Simulation summary

alpha-quartz SiO2 (P3221), Ge on Si's site next to interstitial Cu, charge +2, spin 1/2, about C1 symmetry, nucleus: Si with 4 O at 1.57 to 1.69 Å, 2.75 Å from the atom with the most spin; DD-PBE0 on HSE06 geometries (remark: the isotropic part lacks core polarization); ²⁹Si isotropic hyperfine coupling constant: 2.78 MHz; A_dip(²⁹Si) (A∥ = A_iso + 2A_dip): -0.58 MHz
elemental silicon-I, S-N pair (S(Si)–N(Si)), charge 0, spin 1/2, about C3v symmetry, nucleus: Si with 4 Si at 2.36 to 2.37 Å, 5.92 Å from the atom with the most spin, mean of 6 alike; DD-PBE0 on HSE06 geometries (remark: the cell is far too small for this state; sensitive to the k-mesh; the isotropic part lacks core polarization); ²⁹Si isotropic hyperfine coupling constant: -15.5 MHz; A_dip(²⁹Si) (A∥ = A_iso + 2A_dip): -0.42 MHz
4H-carborundum, Mg-Al pair (Mg(Si)–Al(Si)), 4H polytype, charge 0, spin 3/2, on the hexagonal site of Si and the quasi-cubic site of Si, about Cs symmetry, nucleus: Si with 4 C at 1.86 to 1.89 Å, 3.69 Å from the atom with the most spin, mean of 2 alike; DD-PBE0 on HSE06 geometries (remark: the isotropic part lacks core polarization); ²⁹Si isotropic hyperfine coupling constant: 7.93 MHz; A_dip(²⁹Si) (A∥ = A_iso + 2A_dip): -0.48 MHz
zinc-blende Si0.5Ge0.5, vanadium in an interstitial position, an ordered alloy, charge 0, spin 1/2, about C3v symmetry, nucleus: Si with 4 Ge at 2.39 to 2.40 Å, 4.6 Å from the atom with the most spin, mean of 6 alike; DD-PBE0 on HSE06 geometries (remark: the ground state is unsure; the isotropic part lacks core polarization); ²⁹Si isotropic hyperfine coupling constant: 8.78 MHz; A_dip(²⁹Si) (A∥ = A_iso + 2A_dip): 0.25 MHz